Simulation summary

formula	symmetry	functional	result
Ba<sub>6</sub>CaSr<sub>8</sub>	R-3	DFT-r2SCAN	second-order elastic constant C<sub>11</sub> 18.4 GPa; second-order elastic constant C<sub>12</sub> 6.7 GPa; second-order elastic constant C<sub>13</sub> 4.9 GPa; second-order elastic constant C<sub>33</sub> 20.6 GPa; second-order elastic constant C<sub>44</sub> 4.7 GPa; second-order elastic constant C<sub>14</sub> 2.6 GPa
AgLiSe<sub>4</sub>Sn<sub>2</sub>	Fmm2	r²SCAN+rVV10	density of states at the Fermi level with spin-orbit coupling 0.15 per eV per atom